Computed values

NbVO$_5$ (010) surface [No. 8], 3.7 Å film / PET-OMat-S+D3(BJ) (machine-learned potential) / specific surface energy: 0.64 J m⁻²
SnGeSTe (11-20) surface [No. 160], 6.2 Å film / r2SCAN (remark: doubtful: it includes the strain energy of another functional's geometry) / specific surface energy: 0.32 J m⁻²
rocksalt CsI (001) surface, 7.6 Å film / PBE / specific surface energy: 0.06 J m⁻²
NbC (10-10) surface [No. 194], 5.4 Å film / r2SCAN / specific surface energy: 2.50 J m⁻²; vs lab value: NbC (Fm-3m): mean surface energy 2.35 J/m²
rocksalt HfN (001) surface [No. 225], 6.8 Å film / PBE+rVV10L (remark: doubtful: it includes the strain energy of another functional's geometry) / specific surface energy: 1.80 J m⁻²
TiNbO$_4$ (100) surface [No. 119], 7.8 Å film / r2SCAN / specific surface energy: 0.81 J m⁻²
bcc Fe (001) surface, 15.6 Å film / PBE / specific surface energy: 2.54 J m⁻²; vs lab value: Fe (bcc, Im-3m): mean surface energy 2.1 J/m²
InGaBi$_2$ (11-20) surface [No. 166], 4.3 Å film / PBE / specific surface energy: 0.29 J m⁻²
K2NiF4-type Ba$_2$PbO$_4$ (001) surface, 20.1 Å film / PBE / specific surface energy: 0.53 J m⁻²
MgSn$_2$O$_3$ (010) surface [No. 11], 8.0 Å film / PBE / specific surface energy: 0.48 J m⁻²
B20 AlPt [P213], (001) surface, 7.3 Å film / PET-OMAD-S (machine-learned potential) / specific surface energy: 1.55 J m⁻²
alpha-NaFeO2-type KBiS$_2$ (10-10) surface, 10.8 Å film / PET-OMat-S (machine-learned potential) / specific surface energy: 0.53 J m⁻²
Mn$_2$PtNi (110) surface [No. 47], 6.2 Å film / LDA (remark: doubtful) / specific surface energy: 2.65 J m⁻²
tetra-auricupride (AuCu), (110) slab, 4.0 Å film / PBE (remark: doubtful: it includes the strain energy of another functional's geometry) / specific surface energy: 1.10 J m⁻²
Nb (111) surface, 6.7 Å film / PET-MAD-S 1.6 (machine-learned potential) / specific surface energy: 2.65 J m⁻²; vs lab value: Nb (Im-3m): mean surface energy 2.1 J/m² (high temperature, printed temperature unit doubtful)
RhCu (11-20) surface [No. 187], 4.0 Å film / SevenNet-0 (machine-learned potential) / specific surface energy: 1.74 J m⁻²